Calculated properties

With HSE06 (relaxed in HSE06), we obtain for a V_O filled by two H in amorphous In-Ga-Zn-O, In:Ga:Zn = 2:1:3 (remark: a learned potential made the glass; not checked against measurements; the RPA puts such levels lower in energy) a standard deviation over sites of the transition level (+2/0) of 0.17 eV and a standard deviation over sites of the transition level (+2/0, after any downhill hop at each charge) of 0.19 eV.
Calculations on the titanium–vacancy complex (Ti_Si–V_C) in 4H-SiC (4H polytype, charge +1, spin 1/2, on the hexagonal site of C and the quasi-cubic site of Si, about Cs symmetry, nucleus: Ti with 3 C at 2.00 to 2.13 Å, part of the defect and with the most spin) with PBEsol on HSE06 geometries yield a net spin on the atom (in its Voronoi cell) of 0.375 electrons.
With optB88-vdW//r2SCAN+rVV10, we obtain for the reaction Mo(NtBu)2(NMe2)2 → C12H29MoN4* + H* (by C-H scission; Mo(NtBu)2(NMe2)2 = bis(tert-butylimido)bis(dimethylamido)molybdenum) on bare W(110) (1.48 nm² cell) (remark: not checked against measurements) a reaction energy (from the separated reactants to the adsorbed products, with the surface annealed) of -5.53 eV.
With harmonic transition-state theory on r2SCAN+rVV10//rev-vdW-DF2, we obtain for the dissociation of adsorbed Ti(CH3)Br3 into adsorbed TiBr3 and CH3 on the Al-terminated Al3Ti(110) surface (remark: the same calculation in rev-vdW-DF2 missed its lab check on barriers; a stray imaginary mode, so a lower structure may lie near; may include the slab's own magnetism; no saddle was found on the path) a log10 of the forward rate constant in s⁻¹ (200 °C) of 10.4, a log10 of the forward rate constant in s⁻¹ (300 °C) of 11.2 and a log10 of the forward rate constant in s⁻¹ (400 °C) of 11.9.